Computed values

r2SCAN+rVV10 run on amorphous Si2N2O with 1.7 NH2, 3.4 OH and 3.4 NH per nm², etch step (*NH)2(*O)Si(OH) + HCl(g) → (*NH)2(*O)SiCl + H2O(g) (HCl replacing OH), at the Si that starts bonded to O at 1.62, O at 1.66, N at 1.70 and N at 1.73 Å, whose 1.62 Å bond breaks, 1.18 nm² cell (remark: a proton is already shared or passed in the adsorbed state; one patch of a glass that a learned potential made; one site of one small amorphous model; the surface is metastable, as it has a lower form) finished: zero-point correction to the activation barrier (from the adsorbed state) = 0.01 eV, zero-point correction to the adsorption energy before reaction = 0.12 eV
DD-r2SCAN run on GaN, Ge-vacancy pair (Ge_Ga–V_N), M_tot = 1 μ_B at q = +1, M_tot = 0 μ_B at q = 0 (remark: such barriers missed their lab check, and real ones can be far lower) finished: classical capture barrier from the configuration-coordinate curves (electron capture at charge +1) = 0.04 eV, Marcus capture barrier (electron capture at charge +1) = 0.04 eV, classical capture barrier from the configuration-coordinate curves (hole capture at charge 0) = 2.34 eV, Marcus capture barrier (hole capture at charge 0) = 1.90 eV
r2SCAN run on Hf at the Cu(111)/TiN(111) coincidence interface with Ti-terminated TiN, solute coverage 1 atom per 0.66 nm², 4:3 coincidence cell, 30° rotation, TiN strained -2.4% and -2.4% (remark: not checked against measurements; an idealized interface, with no sites tried inside the TiN; the conductor would break within itself first) finished: free-surface segregation energy from a substitutional site in bulk Cu (negative if bound) (solute on the TiN fracture surface) = 0.96 eV
HSE06-D3//r2SCAN+rVV10 run on SiF4 over fluorinated c-Y2O3(111) (bixbyite, 3.1 F_br per nm²), molecular adsorption, coverage 0.52 nm⁻² (remark: not checked against measurements) finished: adsorption energy (negative if bound) = -2.17 eV
r2SCAN on r2SCAN+rVV10 geometries run on 2H-phase MoTe2 (P63/mmc) with 2% Nb-for-Mo substitution (dopant concentration 2.6×10²⁰ cm⁻³), bulk layered host at its undoped r2SCAN+rVV10 lattice constants, regularly spaced neutral dopants, without spin-orbit effects (remark: the same calculation in HSE06 missed its lab check) finished: calculated change in the band gap (undoped host with as many holes in jellium) = 0.003 eV
ωB97M-V//ωB97X-D3(BJ) run on the gas-phase dissociation Y(NH2)(OiPr)2 → Y(OiPr)2 + NH2 (remark: not checked against measurements) finished: bond dissociation energy at 0 K = 4.10 eV
DD-r2SCAN run on AlN, Al-on-N antisite (Al_N), M_tot = 1 μ_B at q = -1, M_tot = 0 μ_B at q = -2 finished: mass-weighted displacement ΔQ between the charge states (-1/-2) = 1.47 amu^½ Å, largest displacement of an atom between the charge states (-1/-2) = 0.15 Å
r2SCAN+rVV10 run on free-standing Hf0.5Zr0.5O2 slab (parent phase: tetragonal P42/nmc, orientation: (100), cation layers: 8), indexing cell: 3.6 × 3.6 × 5.2 Å, cation order: alternating Hf/Zr planes, NH3 coverage: 3 per 37 Å² cell on each face (remark: not checked against measurements) finished: surface energy (mean of both faces, relative to the crystal and free NH3 at 0 K) = 0.35 J/m², energy relative to the bulk monoclinic (P21/c) phase and free NH3 at 0 K = 195.7 meV per cation, energy of the crystal that it was cut from relative to the bulk monoclinic (P21/c) phase = 94.5 meV per cation
r2SCAN+rVV10 run on hydroxylated wurtzite ZnO(10-10) with 3.0 on-top OH, 3.0 μ-OH and 3.0 H2O per square nanometre, O atom (in ClMoO2; bonded to Mo; one of 2 alike) of reacted MoO2Cl2 (split into ClHMoO3 (with OH from the slab, with no bond to the surface) and Cl (on Zn)), adsorbate coverage of 0.75 per nm² (remark: other products may be lower) finished: bond length O-Mo = 1.68 Å, height above the adsorbate-free surface's top heavy atom = 3.1 Å
r2SCAN+rVV10 run on non-polar orthorhombic (Pbcn) HfO2 with Ca on 6.25% of the cation sites and W on 6.25% of the cation sites, stress-free, one quasi-random Hf28Ca2W2O64 cell finished: volume per cation site = 36.55 Å³
PBEsol ΔSCF on r2SCAN+rVV10 geometries run on hydroxylated monoclinic HfO2(-111), with 2.3 terminal OH and 2.3 bridging OH per nm², C atom (in C11H19O2; bonded to 3 H and C; one of 6 alike) of reacted 2,2,6,6-tetramethyl-3,5-heptanedione (enol) (split into C11H19O2 (on Hf) and H (on O)), coverage 0.57 per nm² (remark: its lab check passed, but had no case like this; other products may be lower) finished: core-level C 1s binding energy (from the vacuum level of the adsorbate-free surface, calibrated to one measured line) = 289.89 eV
r2SCAN on HSE06 geometries run on tetragonal rutile SnO2, In-In pair (In_Sn–In_Sn), charge -1, spin 1/2, about Cs symmetry, nucleus: Sn with 6 O at 2.04 to 2.07 Å, 4.89 Å from the atom with the most spin, mean of 2 alike finished: net spin on the atom (in its Voronoi cell) = 0.000 electrons
RPBE run on silicon vacancy at the molybdenum/silicon-terminated (110) face of MoSi2 in the C11b structure, bulk-truncated surface (remark: not checked against measurements; this ideal face wouldn't be stable in equilibrium; may not be converged with the cell's size) finished: effective formation energy (against the bulk, stoichiometric crystal at 300 °C) = 1.03 eV
HSE06 run on MgO, N-Ti pair (N_O–Ti_Mg), charge +2, spin 1/2, about C2v symmetry, nucleus: Mg with 5 O at 2.03 to 2.17 Å and 1 N at 2.18 Å, 2.18 Å from the atom with the most spin, mean of 4 alike (remark: the isotropic part lacks core polarization) finished: isotropic ²⁵Mg hyperfine coupling a = 0.71 MHz, axial ²⁵Mg hyperfine coupling b (A∥ = a + 2b) = -0.87 MHz
r2SCAN on HSE06 geometries run on anatase TiO2, Cr on the Ti site (Cr_Ti), charge +1, spin 1/2, about Cs symmetry, nucleus: Ti with 6 O at 1.87 to 2.02 Å, 3.0 Å from the atom with the most spin, mean of 2 alike (remark: hardly checked against measurements for such a metal; in a test radical the isotropic part was over 25% off the all-electron value) finished: isotropic ⁴⁷Ti hyperfine coupling a = -8.19 MHz, axial ⁴⁷Ti hyperfine coupling b (A∥ = a + 2b) = -0.59 MHz
rev-vdW-DF2 run on bare ruthenium (0001) substrate, band of the umbrella of CH3 bonded to N (mixed with the antisymmetric deformation of CH3 bonded to N; 2 modes per cell) at the reacting site before the step NMe2* → NMe* + CH3* (earlier: NMe2 is adsorbed alone), in-plane cell area of 1.0 nm² (remark: not checked against measurements) finished: infrared intensity (per cell, field normal to the surface) = 3.1 km/mol